Computed values

Task: estimate the Stillinger-Weber (force field) result for CdHg6Te7 (R3m).
Answer: lowest zone-centre optic mode frequency (negative when imaginary) 16.38 cm⁻¹